Computed values

HfSiO4 in I41/amd
functional: r²SCAN0
net magnetic moment μ: 0.00 μ_B/atom

Rb2GeO3 in Cmc21
functional: r²SCAN+U
net magnetic moment μ: 0.00 μ_B/atom

CaIrIn2 in Cmcm
functional: DFT-r2SCAN
net magnetic moment μ: 0.00 μ_B/atom

tetragonal iron hemiboride
functional: DFT-PBE
net magnetic moment μ: 1.22 μ_B/atom
measured: saturation moment per atom = 1.27 μB (CuAl2 type)

BiSI in C2/m
functional: r²SCAN+D4
net magnetic moment μ: 0.00 μ_B/atom

Ba5Bi2O9Cl2 in R32
functional: DFT-r2SCAN
net magnetic moment μ: 0.00 μ_B/atom

NaSrFe2O6 in Fm-3m
functional: DFT-r2SCAN
net magnetic moment μ: 0.78 μ_B/atom

lithium gallium ditelluride in P-42c
functional: r²SCAN+rVV10
net magnetic moment μ: 0.00 μ_B/atom

CsVS2 in I-42d
functional: DFT-PBE
net magnetic moment μ: 0.50 μ_B/atom

Mg7TaN2 in P-6m2
functional: DFT-r2SCAN
net magnetic moment μ: 0.00 μ_B/atom

GeCF8 in F-43m
functional: r²SCAN+D4
net magnetic moment μ: 0.00 μ_B/atom

LaOs2Si2B in P4/mmm
functional: DFT-r2SCAN
net magnetic moment μ: 0.00 μ_B/atom